{"formula": "interstitial O in a non-crystalline In-Ga-Zn mixed oxide (In:Ga:Zn = 3:1:1 by moles of metal)", "case": "at a site where it rests at charge 0 as a peroxide ion, with O bonded to Ga at 1.95 Å, Zn at 2.14 Å, In at 2.30 Å, and O bonded to Zn at 2.09 Å, In at 2.26 Å, In at 2.43 Å", "xc": "HSE06", "remark": "a learned potential made the glass; not checked against measurements, and a related check on crystals missed; a single hole may be bound too weakly; one site in one model; includes a lasting rearrangement of the glass", "(-/0) level's depth below the conduction band minimum [eV]": 0.40, "(2-/-) level's depth below the conduction band minimum [eV]": 1.19, "(-/0) level relative to the valence band maximum [eV]": 1.82, "(2-/-) level relative to the valence band maximum [eV]": 1.03}
{"formula": "O_i in a-Ga-Zn-O (Ga:Zn = 1:5)", "case": "at the position where it settles into a peroxide moiety at charge 0, one O bridging Zn atoms at 1.93 and 2.08 Å, the other bridging Zn atoms at 1.94 and 1.98 Å", "xc": "HSE06", "remark": "a learned potential made the glass; not checked against measurements, and a related check on crystals missed; the RPA puts such levels lower in energy; one site in one model; includes a lasting rearrangement of the glass", "(2-/0) level's depth below the conduction band minimum [eV]": 1.19}
{"formula": "substitutional hydrogen on an oxygen site, H_O, in amorphous indium gallium zinc oxide (In:Ga:Zn = 2:1:1)", "case": "site average", "xc": "HSE06 (relaxed in HSE06)", "remark": "a learned potential made the glass; not checked against measurements; the RPA puts such levels lower in energy; some of its traps are shallow in r2SCAN, and may ionise in a larger cell", "(-/+) level's depth below the conduction band minimum [eV]": -0.81, "position of the +1/-1 charge-state transition below the conduction band bottom, once each charge state has taken any downhill hop [eV]": -0.93}
{"formula": "Cl-doped amorphous In-Ga-O (one Cl_O, In:Ga = 2:1)", "case": "at the oxygen site bound to gallium at 1.86 and 1.94 Å and to indium at 2.26 Å before defect formation", "xc": "DD-PBE0", "remark": "a learned potential made the glass; not checked against measurements; one site in one model; includes a lasting rearrangement of the glass", "(-/+) level's depth below the conduction band minimum [eV]": -0.77}